DFT results

1. LiCuH2 (I-42d), (110) surface, 9.0 Å film: PBE+D3(BJ) ionization energy 4.21 eV
2. GaTeCl (Pnnm), free-standing 2D crystal, 2 ML: HSE06+D3(BJ)-ATM ionization energy 7.12 eV
3. rutile hafnium oxide, (001) slab, 6.4 Å slab: PBE ionization energy 6.46 eV
4. NaLiY2Se4 (C2/m), (010) surface, 6.1 Å film: PBEsol ionization energy 4.44 eV
5. Si$_{2}$CGe (Pmn2$_{1}$), (100) slab, 8.6 Å slab: r2SCAN ionization energy 4.96 eV
6. Sb$_{2}$Se$_{2}$Te, free-standing 2D crystal, biaxially strained in-plane by -1.6%: LAK (remark: doubtful) ionization energy 5.11 eV
7. ordered Sr$_{0.5}$Ca$_{0.5}$Br$_{2}$ (R-3m), (11-20) slab, 5.2 Å slab: RPBE ionization energy 6.15 eV
8. WSSe, neutral Se-on-S antisite in a sheet, under -1% of biaxial strain in its plane, 36-atom cell: PBE (remark: doubtful) ionization energy 5.00 eV
9. In3NAs2 (P3m1), (11-20) surface, 6.0 Å film: LDA ionization energy 5.08 eV
10. Nb$_{2}$SeS$_{3}$Br$_{4}$ (Cm), free-standing 2D crystal, 3 ML: r²SCAN+rVV10 ionization energy 5.75 eV
11. KYS$_{2}$ (R-3m), (11-20) slab, 10.1 Å slab: r²SCAN+D3(BJ) ionization energy 4.65 eV
12. Ca$_{2}$Zn$_{2}$S$_{3}$Se (P3m1), (11-20) slab, 4.2 Å slab: LDA ionization energy 5.82 eV
13. NaAlSi, (100) surface slab, thickness t ≈ 8 Å: r²SCAN+D3(BJ) ionization energy 3.42 eV
14. ordered Ga$_{0.8}$Al$_{0.2}$As (Cm), (010) slab, 6.1 Å slab: vdW-DF ionization energy 5.08 eV
15. ordered SnS$_{0.5}$Se$_{0.5}$ (Pmc2$_{1}$), free-standing 2D crystal, number of layers: 1: PBE0@PBE ionization energy 5.09 eV
16. Mg$_{2}$Pt$_{3}$O$_{8}$ (R-3m), (0001) slab, 4.8 Å slab: PBEsol ionization energy 4.38 eV
17. Pb$_{3}$Cd$_{2}$Te$_{5}$ (C2/m), (100) slab, 12.8 Å slab: PBE ionization energy 4.82 eV
18. molybdenum disulfide (MoS$_{2}$), free-standing 2D crystal: PBE ionization energy 5.93 eV
19. BaBiS$_{2}$F, free-standing 2D crystal: PBE ionization energy 5.47 eV
20. ordered AlP$_{0.5}$As$_{0.5}$ (R3m), (11-20) slab, 9.9 Å slab: HSE06 ionization energy 5.96 eV
21. ordered SnSe$_{0.5}$Te$_{0.5}$ (C2/m), free-standing 2D crystal, 2 ML: r²SCAN+rVV10 ionization energy 4.37 eV
22. Ge5Si (Imm2), (010) surface, 12.0 Å film, hydrogen-capped: PBE ionization energy 4.45 eV
23. wurtzite aluminum phosphide (P6$_{3}$mc), (11-20) slab, 11.6 Å slab: WC ionization energy 5.78 eV
24. GaSc2N3 (P-3m1), (10-10) surface, 8.2 Å film: PBE ionization energy 4.25 eV